DFT results

- monoclinic ErAcPdSe3 [No. 11]: r²SCAN+rVV10 energy separation between the two highest valence bands 0.21 eV
- Sc6FeAl2 [P-62m]: r²SCAN Sc–Fe nearest-neighbor distance 2.62 angstrom, Sc–Al nearest-neighbor distance 3.00 angstrom